| Formula | Symmetry | Case | Theory | Distance between Cd and its closest neighboring atom at the core, charge -1 [angstrom] | Löwdin atomic charge of Cd at the dislocation core (defect charge state -1) [e] | Distance of the lowest-energy site from the dislocation core centre, charge state -1 [angstrom] | ΔV/V (Voronoi) of its most favorable site in the clean core (q = -1) [%] |
|---|---|---|---|---|---|---|---|
| GaN | P63mc | Cd on Ga's site at the threading edge (a-type) dislocation, Burgers vector 1/3⟨11-20⟩, line along [0001], glide plane (1-100), core structure: 8 ring, one defect per 10.4 Å of line | r²SCAN | 2.27 | 1.49 | 2.3 | 15.6 |